Calculated properties

Formula	System	Method	Remark	E_B(Hf 4f7/2) (adsorbate-free surface E_vac = 0, calibrated to one experimental line) [eV]
hydroxylated monoclinic HfO2(-111), with 2.3 terminal OH and 2.3 bridging OH per nm²	surface Hf atom (bonded to 6 O, and to C of the adsorbate; 1.6 Å below the adsorbate-free surface's top heavy atom) beside intact adsorbed hexafluorobutadiene, coverage 0.76 per nm²	HSE06 ΔSCF on r2SCAN+rVV10 geometries	its lab check passed, but had no case like this; its calibration, in a metal, may not carry over; a bond of the surface opens; less sure for a transition metal in a compound	21.02